We ran PET-OMat-S (machine-learned potential) on the Al-Mo compound Al2Mo5 (R-3m, #166) and found that its volume is 15.6 Å³/atom.
We ran HSEsol on the (100) surface plane of SrSiAs2O8 (C2/m, #12) (3.9 Å thin film) and found that its calculated smallest direct gap is 1.123 eV.
We ran DFT-PBEsol on the (11-20) surface plane of calcium platinum arsenide (CaPtAs) (P-6m2, #187) (6.3 Å thin film) and found that its surface energy is 1.11 J/m2.
When the (100) surface plane of strontium aluminum bismuth oxide (Sr2AlBiO6) (I4/m, #87) (11.1 Å thin film) is calculated with DFT (LDA), the calculated band gap is 0.22 eV.
When a two-dimensional structure of MnS2 (manganese disulphide) is calculated with optB86b-vdW+U, the largest spin moment on one atom is 3.627 μB.
We ran HSE12 on a (110)-oriented slab of La-Rh-Au compound La3RhAu (film thickness ~12 Å, plane indexed on the ordered lattice) and found that its density of states within about 0.2 eV of the Fermi level is 0.764 states/eV per atom.
When the (10-10) surface plane of kotulskite (palladium monotelluride) (P63/mmc, #194) (3.6 Å thin film) is calculated with SOGGA, the density of states within about 0.2 eV of the Fermi level is 0.602 states/eV per atom.
When Ta2O5 (C2/m) is calculated with DFT-HSE06, the lattice constant a is 8.612 Å, the lattice constant b is 6.676 Å, the density is 5.810 g/cm³, the mean distance to the nearest neighbour is 1.870 Å, the β of the conventional cell is 131.7 ° and the mean distance from Ta to its 5 nearest neighbours is 1.924 Å. In the lab, Ta2O5 (tantite) shows a density of 8.45 g/cm³ (calculated from X-ray cell).
We ran optPBE-vdW on a Sn-for-Al substitution (SnAl) (next to 6 Al, 2 Cu and 4 Mo) in Mo-Ni-Cu-Al compound Mo4NiCuAl10 (Pmmm, #47) (substitution level 1/20) (remark: doubtful: it includes the strain energy of another functional's geometry) and found that its substitution energy is 1.01 eV.
We ran DFT-r2SCAN on the Ca-Ga-Al compound CaGa2Al2 (P4/nmm, #129) and found that its density of states within about 0.2 eV of the Fermi level is 0.197 states/eV per atom.
We ran DFT-r2SCAN on the (11-20) surface plane of Sr3SSe2 (P-3m1, #164) (4.3 Å thin film) and found that its ionization energy is 4.78 eV.
We ran DFT-HSE06 on L12 TiIr3 (Pm-3m, #221) and found that its density of states within about 0.4 eV of the Fermi level is 0.546 states/eV per atom.
We ran DFT-PBEsol on the (11-20) surface of CsGeSbBr6 (P312) (3.6 Å film) and found that its mean distance to the nearest neighbour is 2.704 Å, its distance between the film's outermost nuclei is 3.844 Å and its shortest distance between two atoms is 2.456 Å.
We ran DFT-PBEsol on a neutral V-on-Fe antisite (site 2 of 6) in VFe14Ir (Cmmm) (32-atom cell, from the pure elements) (remark: doubtful) and found that its formation energy is -0.51 eV.
We ran AM05 on the V-Mo compound V5Mo7 (C2/m, #12) and found that its density of states within about 0.4 eV of the Fermi level is 0.703 states/eV per atom.
When the (110) surface plane of barium strontium chromium fluoride (BaSr2CrF8) (P-1, #2) (10.6 Å thin film) is calculated with PBEsol+DMFT, the largest lasting moment of a d shell in the paramagnet is 3.932 μB and the largest instantaneous moment of a d shell is 3.959 μB.
When a neutral Co vacancy in Ca2CoPtN (P4/mmm) (30-atom cell) is calculated with DFT-r2SCAN (remark: doubtful), the mean outward shift of the defect site's first shell of neighbours is -0.042 Å and the largest shift of a host atom is 0.062 Å.
When the (11-20) surface plane of mercury lead oxide (HgPbO3) (R-3, #148) (5.8 Å thin film) is calculated with DFT-HSE06, the calculated smallest direct gap is 1.986 eV.
When Hf6PdGa2 (P-62m) is calculated with SevenNet-l3i5 (machine-learned potential), the volume is 20.1 Å³/atom.
We ran PET-MAD-S 1.6 (machine-learned potential) on ScAsTe (P4/nmm, #129) and found that its shear modulus (Hill average) is 36.74 GPa, its Young's modulus (Hill average) is 93.46 GPa, its elastic constant C11 is 125.4 GPa, its elastic constant C12 is 62.27 GPa, its elastic constant C13 is 43.32 GPa and its elastic constant C33 is 84.97 GPa.
When a Cl-for-O substitution (ClO) (3-fold site) in strontium titanium niobium oxide (SrTi2Nb2O6) (Cmmm, #65) (substitution level 1/18) is calculated with DFT-HSE06, the calculated gap between filled and empty levels is 0.000 eV.
We ran DFT-PBEsol on the (110) surface of HfAgCuIn (F-43m) (13.8 Å film) and found that its calculated band gap is 0.00 eV.
When a neutral Mg monovacancy (VMg) in RbMgH2F (P4/mmm, #123) (40-atom supercell) is calculated with DFT-r2SCAN, the mean outward shift of the defect site's first shell of neighbours is 0.244 Å and the largest shift of a host atom is 0.280 Å.
We ran DFT-PBEsol on the (100) surface plane of Ti-Mn-Ga compound TiMn2Ga5 (I4/mmm, #139) (9.5 Å thin film) and found that its net magnetic moment is 0.66 μB/atom.